| crystal | symmetry | case | theory | remark | result |
|---|---|---|---|---|---|
| La6Sb3Se2S | C2/m | +3% uniaxial strain along [010] | r2SCAN | - | DOS near E_F (about ±0.4 eV) 0.473 states/eV per atom; strain energy 11.76 meV/atom; σ (uniaxial, tension positive) 3.732 GPa |
| SnHf2STe4Se | P1, #1 | - | r2SCAN+D3(BJ) | doubtful: it relaxed to a cell whose proportions differ from the given one's by over 8% | DOS near E_F (about ±0.4 eV) 0.322 states/eV per atom; Hill-averaged shear modulus G_H 13.31 GPa; Young's modulus E in the Hill approximation 33.43 GPa; highest Γ-point phonon frequency of the simulation cell 293.4 cm⁻¹; energy of mixing ΔE_mix (reference states: Hf2SnSSe5 and Hf2SnSTe5, both in space group Cm) 10.21 meV/atom; Hill-averaged Poisson ratio 0.256 |
| Al3Sc | R-3m, #166 | - | MS-B86bl | - | DOS near E_F (about ±0.4 eV) 0.349 states/eV per atom |
| ordered NbSe0.5S0.5 | Pmm2, #25 | - | LDA | - | DOS near E_F (about ±0.4 eV) 0.627 states/eV per atom |
| PbCdGeO4 | Pmc2_1, #26 | (100) in-plane biaxial strain of -0.8% | MN15-L | - | DOS near E_F (about ±0.4 eV) 0.095 states/eV per atom |
| Ti2Mo2Se5Te3 | P3m1 | on the lattice of W2Mo2Se5Te3 | r2SCAN+rVV10 | - | DOS near E_F (about ±0.4 eV) 0.376 states/eV per atom |
| BaAgSO | Pmmm | - | LDA (VWN) | - | DOS near E_F (about ±0.4 eV) 0.487 states/eV per atom |
| Sn2NiMn5N2 | I4/mmm, #139 | - | HSE06 | doubtful | DOS near E_F (about ±0.4 eV) 0.339 states/eV per atom; electron spin polarization in an energy window around E_F -28.64 %; maximum atom-resolved spin moment 3.852 μ_B |